a mean-field microkinetic model on optB88-vdW//rev-vdW-DF2 (worse than guessing on published processes) gives thermal atomic layer deposition of CoSi2 from sequential pulses of Co(Me-amd)2, SiH4 and H2 on the Si-terminated CoSi2(111) surface (doses: 10 Pa for 2 s then 100 Pa for 10 s then 100 Pa for 10 s, with 5 s purges, Me-amd: N,N'-dimethylacetamidinate) (remark: this model missed its lab check; growth from the precursor alone may be false; the precursor already loosens a ligand as it lands; the model has no sink for the precursor's carbon, so any that stays limits growth; a dose's limit may be the assumed depth at some temperatures) an ALD window start temperature (temperature scan 50 to 400 °C) of 275 °C.
a mean-field microkinetic model on optB88-vdW//rev-vdW-DF2 (worse than guessing on published processes) gives thermal ALD of Rh on Rh(211) from [RhCl(CO)2]2, then O3 (doses: 10 Pa for 2 s then 100 Pa for 10 s, with 5 s purges) (remark: this model missed its lab check; every site acts as a step edge in the model; the model has no sink for the precursor's carbon, so any that stays limits growth; saturation is unsure, as dense layers rebuild the surface; near this end, growth that counts as self-limited may still rise with the dose; near this end, growth may be false, as it's under a layer whose volatility is assumed) an ALD window start temperature (temperature scan 50 to 400 °C) of 200 °C.
a mean-field microkinetic model on optB88-vdW//rev-vdW-DF2 (worse than guessing on published processes) predicts that Mo thermal ALD on Mo(110) with MoOF4 as the precursor and H2 as the co-reactant (doses: 10 Pa for 2 s then 100 Pa for 10 s, with 5 s purges) (remark: this model missed its lab check; saturation is unsure, as dense layers rebuild the surface) has an ALD window start temperature (temperature scan 50 to 400 °C) of 300 °C and a T_max of the ALD window (temperature scan from 50 to 400 °C) of 400 °C.
a mean-field microkinetic model on r2SCAN+rVV10//rev-vdW-DF2 (worse than guessing on published processes) gives Ru thermal ALD on Ru(0001) with Ru3(CO)12 as the precursor and N2O as the co-reactant (doses: 10 Pa for 2 s then 100 Pa for 10 s, with 5 s purges) (remark: this model missed its lab check; the model has no sink for the precursor's carbon, so any that stays limits growth) an ALD window start temperature (temperature scan 50 to 400 °C) of 100 °C.
a mean-field microkinetic model on rev-vdW-DF2 (worse than guessing on published processes) gives thermally activated ALD of Ir on the (111) face of iridium by dosing (EtCp)Ir(1,3-CHD) and then NH3 (doses: 10 Pa for 2 s then 100 Pa for 10 s, with 5 s purges, chd: 1,3-cyclohexadiene) (remark: this model missed its lab check; the model has no sink for the precursor's carbon, so any that stays limits growth; rests on which adsorbates are assumed to crowd each other; the precursor may go on decomposing, so the real window may end far lower; the film may be impure) an ALD window start temperature (temperature scan 50 to 400 °C) of 375 °C.
a mean-field microkinetic model on r2SCAN+rVV10//rev-vdW-DF2 (worse than guessing on published processes) predicts that thermal ALD of MoSi2 on Si-terminated tetragonal MoSi2(112) from MoF6, then Si3H8 (doses: 10 Pa for 2 s then 100 Pa for 10 s, with 5 s purges) (remark: this model missed its lab check; some by-products' volatility is assumed; saturation is unsure, as dense layers rebuild the surface; a dose's limit may be the assumed depth at some temperatures) has an ALD window start temperature (temperature scan 50 to 400 °C) of 250 °C and a T_max of the ALD window (temperature scan from 50 to 400 °C) of 400 °C.
a mean-field microkinetic model on optB88-vdW//rev-vdW-DF2 (worse than guessing on published processes) predicts that the PtCl2(CO)2–purge–SiH3CH3–purge sequence for thermal ALD of PtSi on the Si-terminated PtSi(011) substrate (lattice constants b < a < c) (doses: 10 Pa for 2 s then 100 Pa for 10 s, with 5 s purges) (remark: this model missed its lab check; growth from the precursor alone may be false; the model has no sink for the precursor's carbon, so any that stays limits growth; some by-products' volatility is assumed; saturation is unsure, as dense layers rebuild the surface; a dose's limit may be the assumed depth at some temperatures; near this end, the cycles swing, perhaps falsely, and their mean is taken) has an ALD window start temperature (temperature scan 50 to 400 °C) of 350 °C.